First-principles data

Within DFT (r2SCAN), CuCdAlTe3 (Cm) is found to have an electronic permittivity by r2SCAN of 8.42. Ag3SO4 (Fm-3m) was studied in DFT (r2SCAN), where its electronic permittivity by r2SCAN equals 4.10. Hg5Cd5Te2S8 (P21) was studied in DFT (r2SCAN), where its electronic permittivity by r2SCAN equals 7.89. ZnIn4Al2SiP8 (P2) was studied in DFT (r2SCAN), where its electronic permittivity by r2SCAN equals 9.07. Si6C6H7 (Cm) was studied in DFT (r2SCAN), where its electronic permittivity by r2SCAN equals 3.81. CaMgInSiAs (P3m1) was studied in DFT (r2SCAN), where its electronic permittivity by r2SCAN equals 12.61. Within DFT (r2SCAN), ZnSiN2 (zinc silicon nitride) (Pmc21) is found to have an electronic permittivity by r2SCAN of 4.82. Li2Sn2Te3 (P-3m1) was studied in DFT (r2SCAN), where its electronic permittivity by r2SCAN equals 15.07. K4Li3Tl2Ga3F18 (Immm) was studied in DFT (r2SCAN), where its electronic permittivity by r2SCAN equals 2.40. Tl2Si4O9 (P63/m) was studied in DFT (r2SCAN), where its electronic permittivity by r2SCAN equals 3.55. Mg5Sn2Se3I8 (P-3m1) was studied in DFT (r2SCAN), where its electronic permittivity by r2SCAN equals 6.22. AlTe (aluminum monotelluride) (P63/mmc) was studied in DFT (r2SCAN), where its electronic permittivity by r2SCAN equals 7.07. Within DFT (r2SCAN), Ba3W2O9 (R-3c) is found to have an electronic permittivity by r2SCAN of 3.91. Al3SbTe3 (R3m) was studied in DFT (r2SCAN), where its electronic permittivity by r2SCAN equals 8.64. Sm2Zr2O5SeS (I4mm) was studied in DFT (r2SCAN), where its electronic permittivity by r2SCAN equals 5.19. Hg6Cd11SnSe6S12 (P1) was studied in DFT (r2SCAN), where its electronic permittivity by r2SCAN equals 6.98. Within DFT (r2SCAN), Tl2CdO2 (R-3m) is found to have an electronic permittivity by r2SCAN of 6.78. K3TlSnO2F4 (Aea2) was studied in DFT (r2SCAN), where its electronic permittivity by r2SCAN equals 2.72. Within DFT (r2SCAN), GeSi38BC39As (P1) is found to have an electronic permittivity by r2SCAN of 6.79. Within DFT (r2SCAN), SrPbIn2Ge8N14 (P3) is found to have an electronic permittivity by r2SCAN of 6.02. Experiment gives MoSe2 (2H, P63/mmc) an electronic permittivity of 17.1 (in the basal plane, infrared reflectivity). 3R-molybdenum diselenide (R3m) was studied in DFT (r2SCAN), where its electronic permittivity by r2SCAN equals 12.96. Within DFT (r2SCAN), MgCd2O3 (Cmc21) is found to have an electronic permittivity by r2SCAN of 4.28. Within DFT (r2SCAN), CaBi2S4 (R-3m) is found to have an electronic permittivity by r2SCAN of 8.44. Mg3Nb4O12F2 (C2/c) was studied in DFT (r2SCAN), where its electronic permittivity by r2SCAN equals 4.06. Al3O4(OH) (C2) was studied in DFT (r2SCAN), where its electronic permittivity by r2SCAN equals 3.00. AgInSnSe2S2 (Imma) was studied in DFT (r2SCAN), where its electronic permittivity by r2SCAN equals 8.45. Within DFT (r2SCAN), rhombohedral aluminium carbide is found to have an electronic permittivity by r2SCAN of 7.23. KBiO3 (potassium bismuthate) (R-3) was studied in DFT (r2SCAN), where its electronic permittivity by r2SCAN equals 3.74. GeSi35C36 (P3m1) was studied in DFT (r2SCAN), where its electronic permittivity by r2SCAN equals 6.69. Within DFT (r2SCAN), V2W2O11 (P-1) is found to have an electronic permittivity by r2SCAN of 5.77. scheelite strontium tungstate was studied in DFT (r2SCAN), where its electronic permittivity by r2SCAN equals 3.39. Within DFT (r2SCAN), Cu2Ga2TeS3 (C2) is found to have an electronic permittivity by r2SCAN of 8.58.